DFT results

crystal  space group  case  theory  result
UCuP2  I4/mmm  +1.5% biaxial strain in the (001) plane  PET-OMat-S (machine-learned potential)  strain energy 4.550 meV atom⁻¹; average of the two in-plane principal stresses (tension taken as positive) 2.705 GPa
trigonal Au1 Pt2 Sr6  P-31m, #162  (0001)-plane biaxial strain: +2.4%, cell clamped out of plane  DFT (PBEsol)  strain energy 8.399 meV atom⁻¹; average of the two in-plane principal stresses (tension taken as positive) 1.433 GPa
cubic Nb3Sn  -  (110)-plane biaxial strain: -1%  DFT (PBEsol)  strain energy 0.610 meV atom⁻¹; average of the two in-plane principal stresses (tension taken as positive) -1.684 GPa
hexagonal Au1 Cu1 Fe2 O4  P-6m2, #187  (0001)-plane biaxial strain: +1.2%  PET-OMat-S (machine-learned potential)  strain energy 2.452 meV atom⁻¹; average of the two in-plane principal stresses (tension taken as positive) 2.592 GPa
TiMn4Al  F-43m  -3% biaxial strain in the (111) plane  CHGNet 0.3.0 (machine-learned potential)  strain energy 19.20 meV atom⁻¹; average of the two in-plane principal stresses (tension taken as positive) -8.346 GPa
BaNi3  R-3m  +3% biaxial strain in the (0001) plane, other dimensions held  MACE-MPA-0 (machine-learned potential)  strain energy 23.30 meV atom⁻¹; average of the two in-plane principal stresses (tension taken as positive) 5.796 GPa
tetragonal Hg3 Se4 Sn1  I-42m, #121  +1% strain applied along the [100] axis  DFT (PBEsol)  strain energy 0.115 meV atom⁻¹; uniaxial normal stress (compression negative) 0.129 GPa
InGa2AlAs4  Pm  -1.5% uniaxial strain along [100]  DFT (PBEsol)  strain energy 1.683 meV atom⁻¹; uniaxial normal stress (compression negative) -1.434 GPa